| Compound | Symmetry | Theory | Remark | Heat of formation [eV per atom] |
|---|---|---|---|---|
| InRb2CsCl4 | P2/m | DFT (r2SCAN) | - | -1.89 |
| TaMo2TiSi4 | Pmm2 | PET-OMat-S (machine-learned potential) | - | -0.32 |
| Zn2AgLa | R3m | WC | doubtful: it includes the strain energy of another functional's geometry | -0.23 |
| LaZn2Si2 | P4/mmm | DFT (PBEsol) | - | -0.44 |
| CuTi6Te2 | P-62m | DFT (r2SCAN) | - | -0.42 |
| InAg5O4 | P2/m | DFT (PBEsol) | - | -0.37 |
| NiRhNb6 | Pm-3 | DFT-LDA | - | -0.15 |
| GaAgZr4 | I422 | MS-PBEl | - | -0.27 |
| Na8SeS3 | Pm-3m | optB88-vdW | doubtful: it includes the strain energy of another functional's geometry | -1.22 |
| IrCdRbBr4Cl2 | C2 | BLYP | - | -1.05 |
| DyIrSi3 | I4mm | DFT (r2SCAN) | - | -0.84 |
| ZnBeTe2 | Cm | PET-OMat-S (machine-learned potential) | - | -0.41 |